Relaxed structures from a DFT study of the gas-phase oxidative addition Ir(hfac)(CO) + HCl → IrH(hfac)Cl(CO); hfac: hexafluoroacetylacetonate

They can include metastable forms and fragments. Learned potentials proposed many of the starting structures.

A free molecule (6 C, 1 Cl, 6 F, 2 H, 1 Ir and 3 O atoms, singlet), relaxed in ωB97X-D3(BJ):
19
pbc="F F F"
Ir 2.084 0.252 -0.436
C 3.477 1.227 0.303
O 4.335 1.832 0.739
Cl 3.502 -0.608 -1.998
H 1.755 1.522 -1.216
O 0.755 0.826 1.029
C -0.471 0.531 1.056
C -1.195 -0.276 0.172
H -2.258 -0.421 0.348
C -0.595 -0.934 -0.905
O 0.611 -0.893 -1.279
C -1.454 -1.865 -1.792
F -1.408 -1.454 -3.064
F -0.98 -3.116 -1.728
F -2.739 -1.885 -1.406
C -1.196 1.167 2.264
F -2.506 0.884 2.276
F -0.66 0.713 3.406
F -1.057 2.499 2.23

The reactants' complex (6 C, 1 Cl, 6 F, 2 H, 1 Ir and 3 O atoms, singlet), relaxed in ωB97X-D3(BJ):
19
pbc="F F F"
Ir 2.033 0.446 -0.179
C 3.323 1.386 0.721
O 4.136 1.974 1.279
O 0.651 -0.626 -1.248
C -0.567 -0.746 -0.915
C -1.21 -0.207 0.195
H -2.269 -0.409 0.334
C -0.551 0.588 1.149
O 0.657 0.943 1.183
C -1.349 1.138 2.35
F -0.829 0.682 3.498
F -2.642 0.775 2.309
F -1.297 2.477 2.366
C -1.367 -1.608 -1.91
F -0.84 -2.841 -1.978
F -2.658 -1.727 -1.571
F -1.309 -1.066 -3.138
Cl 3.486 -0.255 -1.888
H 2.603 -0.923 -2.558
